The (100) surface of BaAgSeF [P4/nmm] (4.3 Å film) was studied in HSE06, where its ionization energy equals 4.76 eV.